Calculated properties

Within SOGGA11, MgCdZr2Zn2 in #74 is found to have a DOS near EF (about ±0.4 eV) of 0.568 states/eV per atom and a mixing enthalpy with respect to P4/nmm MgZrZn and P4/nmm CdZrZn of -25.76 meV/atom.